Calculated properties

| crystal | symmetry | functional | E_f [eV/atom] |
|---|---|---|---|
| Al2RbCsS4 | C2 | r2SCAN+D4 | -1.58 |